r2SCAN+rVV10 run on amorphous SiO2, reaction Si-O + CH3OH → Si-OCH3 + H-O of one molecule with one Si-O bond, at one 1.61 Å bond picked as typical, with the attacked Si bonded to 4 O, and the leaving O to 2 Si at an angle of 158° to the bond, with the molecule beside it, before it reacts (remark: a learned potential made the glass) finished: Si–O distance (attacked atom to leaving atom) = 1.60 angstrom, distance of the molecule's oxygen atom from the attacked silicon atom = 4.20 angstrom, distance between the O of the molecule and the transferred H = 0.97 angstrom, distance of the transferred hydrogen atom from the leaving oxygen atom = 4.54 angstrom
r2SCAN+rVV10 run on Si₂N₂O in the amorphous state, reaction Si-O + H2 → Si-H + H-O of one molecule with one Si-O bond, product of the attack on Si with 3 O and 1 N neighbours, at one 1.63 Å bond chosen for a low-lying transition state, the departing O joined to 2 Si at 120° to the bond (remark: a learned potential made the glass; the attacked bond doesn't fully break) finished: Si–O distance (attacked atom to leaving atom) = 1.95 angstrom, internuclear distance r between the target silicon and the molecule's hydrogen atom that attacks it = 1.48 angstrom, internuclear distance r between the attacking and transferred H atoms of the molecule = 2.26 angstrom, distance of the transferred hydrogen atom from the leaving oxygen atom = 0.99 angstrom
r2SCAN+rVV10 run on phosphosilicate glass (P/Si molar ratio 0.125, simulated as Si₃₂P₄O₇₄), reaction Si-O + NH3 → Si-NH2 + H-O of one molecule with one Si-O bond, after reaction at a typical 1.6 Å bond between the Si under attack (4 O neighbors) and the leaving O (2 Si neighbors, bond angle 161°) (remark: the glass is a bond-switching model; other bonds change too; the attacked bond doesn't fully break) finished: Si–O distance (attacked atom to leaving atom) = 1.86 angstrom, distance of the molecule's nitrogen atom from the attacked silicon atom = 1.88 angstrom, distance between the N of the molecule and the transferred H = 3.20 angstrom, distance of the transferred hydrogen atom from the leaving oxygen atom = 0.98 angstrom
r2SCAN+rVV10 run on amorphous porous organosilicate (SiCOH) with a 2:3 molar ratio of methyl groups to silicon (Si₂₇C₁₈O₄₅H₅₄ structural model), reaction Si-O + NH3 → Si-NH2 + H-O of one molecule with one Si-O bond, single typical site, bond length 1.63 Å, target Si coordination: 4 O, leaving O coordination: 2 Si, bond angle at O: 137°, molecule alongside but not yet reacted (remark: the glass is a bond-switching model) finished: Si–O distance (attacked atom to leaving atom) = 1.61 angstrom, distance of the molecule's nitrogen atom from the attacked silicon atom = 3.27 angstrom, distance between the N of the molecule and the transferred H = 1.02 angstrom, distance of the transferred hydrogen atom from the leaving oxygen atom = 2.73 angstrom
r2SCAN+rVV10 run on amorphous organosilica (SiCOH) with a quarter of its siloxane linkages replaced by Si-CH₂-Si (represented by Si₃₂C₁₆O₄₈H₃₂), reaction Si-O + HF → Si-F + H-O of one molecule with one Si-O bond, with the unreacted molecule next to a single site chosen for low TS energy (bond length 1.62 Å, attacked Si bound to 3 O and 1 C, leaving O bound to 2 Si at 127° to the bond) (remark: the glass is a bond-switching model) finished: Si–O distance (attacked atom to leaving atom) = 1.62 angstrom, distance of the molecule's fluorine atom from the attacked silicon atom = 3.30 angstrom, distance between the F of the molecule and the transferred H = 0.95 angstrom, distance of the transferred hydrogen atom from the leaving oxygen atom = 2.45 angstrom
r2SCAN+rVV10 run on amorphous carbon-doped silicon oxide (SiCOH) with a methyl/Si molar ratio of unity (represented by Si₂₂C₂₂O₃₃H₆₆), reaction Si-O + H2O → Si-OH + H-O of one molecule with one Si-O bond, at one 1.65 Å bond picked for a low transition state and for a low product, with the attacked Si bonded to 3 O and 1 C, and the leaving O to 2 Si at an angle of 128° to the bond, with the molecule beside it, before it reacts (remark: the glass is a bond-switching model) finished: Si–O distance (attacked atom to leaving atom) = 1.64 angstrom, distance of the molecule's oxygen atom from the attacked silicon atom = 3.96 angstrom, distance between the O of the molecule and the transferred H = 0.97 angstrom, distance of the transferred hydrogen atom from the leaving oxygen atom = 3.51 angstrom
r2SCAN+rVV10 run on amorphous fluorinated silicon oxide (SiOF) with 7 at.% fluorine (simulation cell Si₃₆F₈O₆₈), reaction Si-O + NH3 → Si-NH2 + H-O of one molecule with one Si-O bond, at one 1.61 Å bond picked for a low transition state, with the attacked Si bonded to 1 F and 3 O, and the leaving O to 2 Si at an angle of 135° to the bond, in the product (remark: the glass is a bond-switching model) finished: Si–O distance (attacked atom to leaving atom) = 2.82 angstrom, distance of the molecule's nitrogen atom from the attacked silicon atom = 1.67 angstrom, distance between the N of the molecule and the transferred H = 3.01 angstrom, distance of the transferred hydrogen atom from the leaving oxygen atom = 0.97 angstrom
r2SCAN+rVV10 run on amorphous SiO₂ (OH/Si = 1/6, modeled as Si₃₆O₇₅H₆), reaction Si-OH + HCl → Si-Cl + H2O of one molecule with one Si-OH bond, at one 1.62 Å bond picked as typical, with the attacked Si bonded to 4 O, and the leaving O to 1 H and 1 Si at an angle of 115° to the bond, with the molecule beside it, before it reacts (remark: the glass is a bond-switching model) finished: Si–O distance (attacked atom to leaving atom) = 1.62 angstrom, distance of the molecule's chlorine atom from the attacked silicon atom = 4.21 angstrom, distance between the Cl of the molecule and the transferred H = 1.31 angstrom, distance of the transferred hydrogen atom from the leaving oxygen atom = 1.66 angstrom
r2SCAN+rVV10 run on amorphous SiOₓ with x = 1.75 (modelled as Si40O70), reaction Si-O + HF → Si-F + H-O of one molecule with one Si-O bond, at one 1.63 Å bond picked for a low product, with the attacked Si bonded to 4 O, and the leaving O to 2 Si at an angle of 139° to the bond, with the molecule beside it, before it reacts (remark: the glass is a bond-switching model) finished: Si–O distance (attacked atom to leaving atom) = 1.63 angstrom, distance of the molecule's fluorine atom from the attacked silicon atom = 4.39 angstrom, distance between the F of the molecule and the transferred H = 0.95 angstrom, distance of the transferred hydrogen atom from the leaving oxygen atom = 4.07 angstrom
r2SCAN+rVV10 run on organosilica glass (SiCOH) with Si:CH3 = 3:1 (model composition Si₃₀C₁₀O₅₅H₃₀), reaction Si-O + NH3 → Si-NH2 + H-O of one molecule with one Si-O bond, after reaction at a typical 1.62 Å bond between the Si under attack (4 O neighbors) and the leaving O (2 Si neighbors, bond angle 137°) (remark: the glass is a bond-switching model) finished: Si–O distance (attacked atom to leaving atom) = 3.15 angstrom, distance of the molecule's nitrogen atom from the attacked silicon atom = 1.72 angstrom, distance between the N of the molecule and the transferred H = 1.71 angstrom, distance of the transferred hydrogen atom from the leaving oxygen atom = 0.99 angstrom
r2SCAN+rVV10 run on amorphous SiOCN network in which 11% of the atoms are hydrogen (simulation cell Si₄₀O₄₀N₁₈C₁₀H₁₄), reaction Si-O + H2O → Si-OH + H-O of one molecule with one Si-O bond, with the unreacted molecule next to a single site chosen for low TS energy (bond length 1.65 Å, attacked Si bound to 2 O and 2 N, leaving O bound to 2 Si at 134° to the bond) (remark: the glass is a bond-switching model) finished: Si–O distance (attacked atom to leaving atom) = 1.65 angstrom, distance of the molecule's oxygen atom from the attacked silicon atom = 3.65 angstrom, distance between the O of the molecule and the transferred H = 0.97 angstrom, distance of the transferred hydrogen atom from the leaving oxygen atom = 2.55 angstrom